Within DFT (r2SCAN), intermetallic Sr$_{4}$CdTl$_{3}$ in I4/mmm is found to have an average volume of strontium atoms by Bader partitioning of 22.1 Å3, an average volume of cadmium atoms by Bader partitioning of 41.3 Å3 and an average volume of thallium atoms by Bader partitioning of 45.8 Å3.

Sr2AgSn in P4/mmm was studied in DFT (r2SCAN), where its average volume of strontium atoms by Bader partitioning equals 21.2 Å3, its average volume of silver atoms by Bader partitioning equals 37.1 Å3 and its average volume of tin atoms by Bader partitioning equals 46.1 Å3.

Within r2SCAN+U, BaLaCoO4 in Cm is found to have an average volume of barium atoms by Bader partitioning of 21.3 Å3, an average volume of lanthanum atoms by Bader partitioning of 18.5 Å3, an average volume of cobalt atoms by Bader partitioning of 7.8 Å3 and an average volume of oxygen atoms by Bader partitioning of 12.7 Å3.

FeGe2RuY in I-4m2 was studied in DFT (r2SCAN), where its average volume of yttrium atoms by Bader partitioning equals 15.4 Å3, its average volume of iron atoms by Bader partitioning equals 12.9 Å3, its average volume of ruthenium atoms by Bader partitioning equals 19.4 Å3 and its average volume of germanium atoms by Bader partitioning equals 18.8 Å3.

CsAsSe$_{2}$ in Pbca was studied in r2SCAN+rVV10, where its average volume of cesium atoms by Bader partitioning equals 39.2 Å3, its average volume of arsenic atoms by Bader partitioning equals 23.3 Å3 and its average volume of selenium atoms by Bader partitioning equals 36.6 Å3.

the calcium cobalt boride CaCo$_{3}$B$_{2}$ in P6/mmm was studied in DFT (r2SCAN), where its average volume of calcium atoms by Bader partitioning equals 11.4 Å3, its average volume of cobalt atoms by Bader partitioning equals 11.8 Å3 and its average volume of boron atoms by Bader partitioning equals 8.3 Å3.

Within DFT (r2SCAN), cubic perovskite PbGeO$_{3}$ is found to have an average volume of lead atoms by Bader partitioning of 17.3 Å3, an average volume of germanium atoms by Bader partitioning of 6.1 Å3 and an average volume of oxygen atoms by Bader partitioning of 11.1 Å3.

the yttrium nickel germanide Y$_{3}$Ni$_{3}$Ge in C2/m was studied in DFT (r2SCAN), where its average volume of yttrium atoms by Bader partitioning equals 16.6 Å3, its average volume of nickel atoms by Bader partitioning equals 21.4 Å3 and its average volume of germanium atoms by Bader partitioning equals 20.6 Å3.

Within DFT (r2SCAN), intermetallic SrCu$_{7}$Zn$_{5}$ in Imm2 is found to have an average volume of strontium atoms by Bader partitioning of 17.4 Å3, an average volume of copper atoms by Bader partitioning of 14.3 Å3 and an average volume of zinc atoms by Bader partitioning of 14.0 Å3.

Within DFT (r2SCAN), Hf2Co4P3 in P-62m is found to have an average volume of hafnium atoms by Bader partitioning of 12.2 Å3, an average volume of cobalt atoms by Bader partitioning of 11.0 Å3 and an average volume of phosphorus atoms by Bader partitioning of 14.6 Å3.

intermetallic La$_{2}$Pd$_{2}$In in P4/mbm was studied in DFT (r2SCAN), where its average volume of lanthanum atoms by Bader partitioning equals 22.4 Å3, its average volume of palladium atoms by Bader partitioning equals 25.0 Å3 and its average volume of indium atoms by Bader partitioning equals 29.4 Å3.

Within DFT (r2SCAN), Ti3VIn2C2 in P3m1 is found to have an average volume of titanium atoms by Bader partitioning of 10.1 Å3, an average volume of vanadium atoms by Bader partitioning of 10.4 Å3, an average volume of indium atoms by Bader partitioning of 24.9 Å3 and an average volume of carbon atoms by Bader partitioning of 13.1 Å3.

Within DFT (r2SCAN), AcMg2Au in Cmcm is found to have an average volume of actinium atoms by Bader partitioning of 31.6 Å3, an average volume of magnesium atoms by Bader partitioning of 13.7 Å3 and an average volume of gold atoms by Bader partitioning of 46.2 Å3.

the potassium erbium copper selenide KEr$_{2}$CuSe$_{4}$ in Cmcm was studied in DFT (r2SCAN), where its average volume of potassium atoms by Bader partitioning equals 20.2 Å3, its average volume of erbium atoms by Bader partitioning equals 15.7 Å3, its average volume of copper atoms by Bader partitioning equals 14.4 Å3 and its average volume of selenium atoms by Bader partitioning equals 33.5 Å3.

Within DFT (r2SCAN), intermetallic Ba$_{2}$AgAu in P2$_{1}$/m is found to have an average volume of barium atoms by Bader partitioning of 31.9 Å3, an average volume of silver atoms by Bader partitioning of 37.3 Å3 and an average volume of gold atoms by Bader partitioning of 38.0 Å3.

VAs$_{2}$O$_{7}$ in P2$_{1}$ was studied in r2SCAN+U, where its average volume of vanadium atoms by Bader partitioning equals 6.8 Å3, its average volume of arsenic atoms by Bader partitioning equals 7.7 Å3 and its average volume of oxygen atoms by Bader partitioning equals 15.8 Å3.